We ran B3LYP-D4/C-PCM with 12 explicit outer waters on the aqueous [Ta(C5H9NO2)(OH)5] complex (octahedral, singlet, ligand bound by 1 carboxyl O, protonated at amine N; ligand, in any protonation state: L-prolinate) and found that its average Ta–O(carboxyl) bond length is 2.161 Å, its d_avg(Ta–OH) is 1.980 Å, its H-bond count with outer waters (solute as donor) is 6 and its no. of H-bonds accepted from outer H₂O is 6.